Computed values

compound; space group; system; theory; remark; result
amorphous In-Ga-Zn oxide (In:Ga:Zn = 2:1:3); -; "In atom (bonded to 5 O; 3.77 Å from the defect) at interstitial H (charge +1; as a hydroxyl; nearest metals Zn at 2.4 Å, Zn at 2.4 Å, In at 2.5 Å, In at 2.6 Å and In at 2.7 Å)"; r2SCAN meta-GGA; "not checked against measurements; a learned potential made the glass; without the cell's charged background, about 0.2 eV higher per unit of positive charge; with the core hole its sign may differ"; "initial-state contribution to the In 1s binding energy shift from the average over In atoms in the defect-free film 0.01 eV; In 1s binding energy shift without final-state effects, relative to the same atom in the absence of the defect 0.11 eV"
a-InGaZnO4 (cooling rate 3 K/ps); -; "O atom (of a hydroxyl; neighbours Ga at 1.90 Å (which has 4 O), Zn at 2.03 Å (4 O), Zn at 2.15 Å (5 O); H at 1.022 Å; 1.02 Å from the defect) at interstitial H (charge -1; as a hydroxyl; nearest metals Ga at 2.3 Å, Zn at 2.4 Å, Zn at 2.5 Å, Zn at 2.6 Å and In at 2.6 Å)"; HSE06 ΔSCF on r2SCAN geometries; "a learned potential made the glass; it may ionize in a larger cell; metals trap two of the electrons, and in HSE06 such forms are almost never as stable as charge +1; without the cell's charged background, about 0.2 eV higher per unit of positive charge"; O 1s chemical shift in binding energy, referenced to the average of all O sites in the defect-free film 0.84 eV
CSi; F-43m, cubic; interstitial Na at the C core of the 90° Shockley partial, Burgers vector 1/6⟨112⟩, line along ⟨110⟩, glide plane (111), core structure: glide set, with the double-period reconstruction, one defect per 12.3 Å of line; HSE06 on r2SCAN geometries; the same calculation in r2SCAN missed its lab check in Si; "dislocation binding energy for a Fermi level 0.55 eV above the valence band maximum, positive if attractive 3.31 eV; dislocation binding energy for a Fermi level 2.23 eV above the valence band maximum, positive if attractive 3.32 eV"
hexagonal BN; -; B_N–Mg_B pair, at the measured lattice, charge +2, spin 1/2, about Cs symmetry, nucleus: B with 3 N at 1.53 to 1.62 Å, part of the defect and with the most spin; DD-PBE0 on HSE06 geometries; -; "isotropic ¹¹B hyperfine coupling constant 172 MHz; A_dip(¹¹B) (A∥ = A_iso + 2A_dip) 30.4 MHz; Voronoi spin population of the atom 0.462 electrons"